{"formula": "ordered Ta0.75Nb0.25S2", "sg": "R-3m", "xc": "r2SCAN+rVV10", "ε2^inter(3 eV)": 2.9, "ε2^inter(5 eV)": 6.3}
{"formula": "GaPtY", "sg": "Pnma", "xc": "r2SCAN meta-GGA", "reflectance (λ = 450 nm) [%]": 42, "reflectance (λ = 550 nm) [%]": 47, "reflectance (λ = 633 nm) [%]": 52, "reflectance (λ = 650 nm) [%]": 52}